{"formula": "CoAgSb2", "sg": "P-3m1", "xc": "r2SCAN+rVV10", "average DOS within approximately ±0.4 eV of the Fermi level [states/eV per atom]": 0.601}